First-principles data

r2SCAN, against HSE06's band edges predicts that a Li-for-Mg substitution in MgHgO2 [R-3m] has a dopant acceptor level above the VBM of 0.76 eV and a depth ΔE of the deepest defect level from the closer of E_c and E_v of 0.76 eV.
r2SCAN+rVV10, against HSE06's band edges gives a Te-for-I substitution in wurtzite copper monoiodide [P63mc] a dopant acceptor level above the VBM of 0.29 eV and a depth ΔE of the deepest defect level from the closer of E_c and E_v of 0.29 eV.